First-principles data

compound	system	functional	remark	result
structurally rearranged NH2- and NH-functionalized amorphous Si3N4 that has adsorbed 1.7 HF molecules per square nanometer	in-plane supercell area: 1.16 nm2	RPBE//r2SCAN+rVV10	a rebuilt layer, which a real surface needn't reach; one patch of a glass that a learned potential made	vacuum level offset between the modified and unmodified surfaces (modified minus unmodified), referenced to the bulk-like region of the slab -0.07 eV
wurtzite Al0.75Sc0.25N containing 8.33 at.% lanthanum relative to total cations	stress-free, Al32Sc12La4N48 SQS supercell, one configuration, monodomain	r2SCAN+rVV10	not checked against measurements	piezoelectric constant e33 2.26 C m⁻²; piezoelectric constant e31 -0.65 C m⁻²; piezoelectric constant e15 -0.44 C m⁻²; clamped-film piezoelectric coefficient e31,f -1.79 C m⁻²
reaction MoCp2* → Mo(cyclo[CCHCHCHCH])(Cp)* + H* on Mo/N-terminated β-Mo2N(001)	-	harmonic transition-state theory on rev-vdW-DF2	this method missed its lab check on barriers	log10(k1/s⁻¹), forward step, T = 200 °C 11.8; log10(k1/s⁻¹), forward step, T = 300 °C 11.9; log10(k1/s⁻¹), forward step, T = 400 °C 12.0; log10 of the site-normalized backward rate constant in s⁻¹ at unit coverages, 300 °C 5.9
Ca-doped polar orthorhombic Hf0.5Zr0.5O2 (Pca2₁) with Ca on 3.12% of cation sites and charge-compensating vacancies on 1.56% of O sites	-3% biaxially strained (001) film, disorder represented by a single Zr16Hf15CaO63 SQS, concerted polarization flip via Pbcm as the oxygens pass between cations from one side of their plane to the other	r2SCAN+rVV10	not checked against measurements	energy barrier for polarization reversal 114.6 meV per formula unit; energy of the switched state relative to the initial state, with the dopant sites unchanged 1.0 meV per formula unit; Ps along c (ΔP/2) 64.4 μC cm⁻²
a 6-atom Nb cluster on Cu(111)	lowest form found, unreacted with the surface	RPBE	the same calculation in r2SCAN+rVV10 missed its lab check; a larger cell may hold a lower, longer shape	binding energy per atom relative to isolated adatoms (positive = bound) 2.01 eV; E_(N−1) + E1 − EN (adsorbed clusters and isolated adatom) 2.37 eV; formation energy per atom with respect to bulk metal 1.41 eV; per-atom atomization energy of the supported cluster, to free atoms and the bare surface 4.97 eV; fragmentation energy into adsorbed clusters of 4 and 2 atoms 1.84 eV; fragmentation energy into adsorbed clusters of 3 and 3 atoms 2.01 eV
(10-10) surface of fluorinated wurtzite-type ZnO, 11.9 F atoms/nm²	reaction Zn* + F* + C2H6(g) → Zn(C2H5)* + HF(g) at a top Zn atom (originally bonded to 4 F and 1 O), in-plane supercell area: 1.34 nm2	RPBE//r2SCAN+rVV10	not checked against measurements; the surface is metastable, as it has a lower form	ΔE of ligand uptake 1.75 eV
Al-substituted Pbca ZrO2 (antipolar orthorhombic), Al/(all cations) = 6.25%, compensating O vacancy site fraction = 1.56%	film constrained in plane to the (111) net of the polar phase, biaxially strained by 0%, own lowest-energy orientation, alloy modeled by one Zr30Al2O63 SQS	r2SCAN+rVV10	-	effective coordination number around Al 4.8; mean bond length at Al sites 1.907 Å; effective coordination number around Zr 6.7; mean bond length at Zr sites 2.148 Å; effective coordination number around O 3.3; mean bond length at O sites 2.127 Å
B3 aluminium antimonide	point defect Ni_i, neutral point defects, number density 1·10²⁰ cm⁻³	PBEsol (partly with r2SCAN force constants) + T-matrix and Boltzmann transport	the same calculation in r2SCAN missed its lab check	κph at T = 200 K 32.6 W/mK; κph at T = 400 K 17.8 W/mK; κph at T = 600 K 12.2 W/mK